DFT results

Within r2SCAN+rVV10 and r2SCAN, LiBrO4·3H2O (#186) is found to have a centre wavenumber of the strongest Raman band of 816 cm-1, an area percentage of the strongest Raman peak of 37, a Raman efficiency of the strongest peak of 230 ×10⁻⁹ per cm per sr, a total Raman scattering efficiency of 610 ×10⁻⁹ per cm per sr and an average electronic contribution to the dielectric constant of 2.46.

Within r2SCAN, Ba3Lu2O6 (#139) is found to have a centre wavenumber of the strongest Raman band of 54 cm-1, an area percentage of the strongest Raman peak of 31, a Raman efficiency of the strongest peak of 100 ×10⁻⁹ per cm per sr, a total Raman scattering efficiency of 330 ×10⁻⁹ per cm per sr and an average electronic contribution to the dielectric constant of 3.92.